Calculated properties

Crystal & Space group & System & Method & Remark & Result \\
\hline
tetragonal Fe$_{2}$B & I4/mcm, #140 & (100) surface, 7.5 Å film & HSE06 & - & density of states within about 0.2 eV of the Fermi level 0.266 states/eV per atom; spin polarisation near the Fermi level -8.73 %; largest spin moment on one atom 2.937 μB \\
Fe2CoNi4 & I4/mmm & - & r2SCAN+rVV10 & - & density of states within about 0.2 eV of the Fermi level 0.931 states/eV per atom; spin polarisation near the Fermi level -68.97 %; largest spin moment on one atom 2.896 μB \\
tetragonal MgNi$_{2}$Al & P4/mmm, #123 & - & HSEsol & - & density of states within about 0.2 eV of the Fermi level 0.396 states/eV per atom; mean Fermi velocity 6.546 10⁵ m/s \\
monoclinic Y$_{3}$Ag$_{8}$ & C2/m, #12 & (110) surface, 7.6 Å film & GGA-PBEsol & doubtful: the cells may differ in a second way, such as a distortion that only some of them made, so their differences needn't come from the stated change & density of states within about 0.2 eV of the Fermi level 0.643 states/eV per atom \\
hexagonal Co$_{4}$PdNi & P-6m2, #187 & (11-20) surface, 7.6 Å film & HSE06 & - & density of states within about 0.2 eV of the Fermi level 0.225 states/eV per atom; spin polarisation near the Fermi level -0.76 %; largest spin moment on one atom 2.198 μB \\
orthorhombic La$_{3}$FeC$_{3}$ & Cmcm, #63 & (001) surface, 10.9 Å film & GGA-PBEsol & - & density of states within about 0.2 eV of the Fermi level 0.719 states/eV per atom; spin polarisation near the Fermi level 8.83 %; largest spin moment on one atom 0.558 μB \\
ZrGe & Cmcm & (010) surface, 15.1 Å film & r²SCAN & - & density of states within about 0.2 eV of the Fermi level 0.527 states/eV per atom \\
rhombohedral Sc$_{2}$C & R-3m, #166 & (10-11) surface, 14.1 Å film & LDA & - & density of states within about 0.2 eV of the Fermi level 0.947 states/eV per atom \\
rhombohedral Sc$_{2}$InS & R-3m, #166 & (11-20) surface, 3.5 Å film & HSE06 & - & density of states within about 0.2 eV of the Fermi level 0.597 states/eV per atom \\
Ca$_{6}$Pt$_{5}$Ag & - & (010) film, about 7 Å thick ({110} on the underlying cubic axes), with Mg for the outermost Ca & r²SCAN & doubtful & density of states within about 0.2 eV of the Fermi level 0.339 states/eV per atom \\
tetragonal ScZrRuAg & P4mm, #99 & (110) surface, 6.7 Å film & HSE06 & - & density of states within about 0.2 eV of the Fermi level 0.549 states/eV per atom \\
tetragonal TaNi$_{2}$Al$_{3}$ & P4/mmm, #123 & - & vdW-DF3-opt2 & - & density of states within about 0.2 eV of the Fermi level 0.384 states/eV per atom \\
trigonal HfZrNb$_{2}$N$_{4}$ & P3m1, #156 & (11-20) surface, 6.1 Å film & GGA-PBEsol & - & density of states within about 0.2 eV of the Fermi level 0.651 states/eV per atom \\
HfTiNbSn & - & (110) film, about 12 Å thick, with In for the outermost Sn & HSE12+SOC & - & density of states within about 0.2 eV of the Fermi level 0.619 states/eV per atom \\
orthorhombic BaSrGe$_{3}$ & Cmcm, #63 & (001) surface, 8.4 Å film & r2SCAN+SOC & - & density of states within about 0.2 eV of the Fermi level 0.381 states/eV per atom \\
hexagonal Hf$_{3}$RhPd$_{2}$Al$_{3}$ & P-62m, #189 & (10-10) surface, 12.4 Å film & r2SCAN+D3(BJ)-ATM & - & density of states within about 0.2 eV of the Fermi level 0.613 states/eV per atom \\